DFT results

Within r²SCAN+D3(BJ), monoclinic MgPb2I6 in C2/m (uniaxial strain ε = +3% along [010]) is found to have a strain energy per atom of 2.744 meV/atom and a uniaxial stress (tension positive) of 0.688 GPa.